TiZrHf2O8 [#111] was studied in PBE, where its ΔHf equals -3.3 eV atom⁻¹.